{"formula": "Pt4Tl2Bi3Br3", "case": "2D slab, cell parameters taken from Pt4Tl2Bi3I3", "xc": "HSE06@PBE", "remark": "doubtful", "electron affinity χ [eV]": 3.80}
{"formula": "InP3", "sg": "R-3m", "xc": "DFT (PBEsol)", "remark": "doubtful: it includes the strain energy of another functional's geometry", "E_f [eV per atom]": -0.09}